Simulation summary

intermetallic Sc9Hf2Zr (#71), -0.75% strain applied along the [010] axis
functional: SevenNet-0 (machine-learned potential)
mean atomic volume: 23.6 Å³ per atom